At the r2SCAN level, BeAl₂GeN₄ (space group No. 121) shows a mass density of 4.03 g/cc, a ΔE vs. competing phases of 36 meV per atom and a cohesive energy Ec of 5.41 eV atom⁻¹.

According to r2SCAN, the Ni-Ir-Zn compound Ni₂Ir₃Zn₃ (space group No. 65) has a mass density of 14.21 g/cc, a ΔE vs. competing phases of 118 meV per atom, a cohesive energy Ec of 4.46 eV atom⁻¹ and a total density of states (TDOS) at EF of 0.97 per eV per atom.

At the r2SCAN level, Sn(SO4)2 (space group P21/c) shows a mass density of 3.58 g/cc, a ΔE vs. competing phases of 8 meV per atom and a cohesive energy Ec of 4.34 eV atom⁻¹.

At the r2SCAN level, molybdenum arsenide (Mo₃As) (space group No. 129) shows a mass density of 9.55 g/cc, a ΔE vs. competing phases of 141 meV per atom, a cohesive energy Ec of 4.98 eV atom⁻¹ and a total density of states (TDOS) at EF of 0.59 per eV per atom.

At the LDA level, Sc2Ti3Si4 (space group Pnma) shows a mass density of 4.08 g/cc, a ΔE vs. competing phases of 5 meV per atom and a total density of states (TDOS) at EF of 0.85 per eV per atom.

At the r2SCAN level, Dy2O3 (space group Pnma) shows a mass density of 9.75 g/cc and a ΔE vs. competing phases of 86 meV per atom. In experiments on Dy2O3 (Ia-3), the density is 8.16 g/cm³.

According to r²SCAN+U, Ti2SnO6 (space group Imma) has a mass density of 4.69 g/cc and a ΔE vs. competing phases of 48 meV per atom.

According to r²SCAN+rVV10, cesium barium bismuth iodide (CsBa₂BiI₂) (space group No. 164) has a mass density of 4.91 g/cc, a ΔE vs. competing phases of 17 meV per atom and a cohesive energy Ec of 3.42 eV atom⁻¹.

According to r2SCAN, bismuth scandate (BiScO₃) (space group No. 62) has a mass density of 7.28 g/cc and a cohesive energy Ec of 5.45 eV atom⁻¹.

According to r2SCAN, rubidium tin phosphide (Rb₂SnP₂) (space group No. 72) has a mass density of 3.41 g/cc, a ΔE vs. competing phases of 8 meV per atom and a cohesive energy Ec of 2.79 eV atom⁻¹.

According to vdW-DF-cx, Y₃O₃SeCl (space group No. 166) has a mass density of 5.01 g/cc and a ΔE vs. competing phases of 2 meV per atom.

At the r2SCAN level, Li₃₁MnO₈SeCl₁₅ (space group No. 99) shows a mass density of 2.22 g/cc, a ΔE vs. competing phases of 40 meV per atom and a cohesive energy Ec of 3.69 eV atom⁻¹.

At the r2SCAN level, the Ta-W compound TaW₈ (space group No. 164) shows a mass density of 18.94 g/cc, a ΔE vs. competing phases of 0 meV per atom, a cohesive energy Ec of 8.02 eV atom⁻¹ and a total density of states (TDOS) at EF of 0.34 per eV per atom.

According to r²SCAN+rVV10, beryllium hafnium zirconium chloride (BeHf₄Zr₂Cl₁₂) (space group No. 2) has a mass density of 5.12 g/cc, a ΔE vs. competing phases of -32 meV per atom and a cohesive energy Ec of 4.95 eV atom⁻¹.

At the r2SCAN level, Zr3TlB5 (space group R-3m) (no spin) shows a mass density of 7.81 g/cc, a cohesive energy Ec of 6.45 eV atom⁻¹ and a total density of states (TDOS) at EF of 0.235 per eV per atom.

According to r2SCAN, magnesium dimolybdate (MgMo₂O₇) (space group No. 205) has a mass density of 3.05 g/cc, a ΔE vs. competing phases of 18 meV per atom and a cohesive energy Ec of 5.59 eV atom⁻¹.